Simulation summary

| Compound | Space group | Case | Theory | Result |
|---|---|---|---|---|
| PbBrI | R3m | sheet, 2 layers | HSE06@PBE | calculated smallest direct gap 3.339 eV |
| ZnPS3 | C2/m | sheet, 1 layer | PBEsol+D3 | hole mass (harmonic mean over directions) 0.477 m_e |
| Al2NP | P3m1 | (11-20) surface, 3.5 Å film | PBE | mean distance to the nearest neighbour 1.918 Å; distance between the film's outermost nuclei 2.773 Å; shortest distance between two atoms 1.785 Å |
| monoclinic N$_2$OSiTi | Cc, monoclinic | - | optB86b-vdW | hole mass (harmonic mean over directions) 2.125 m_e |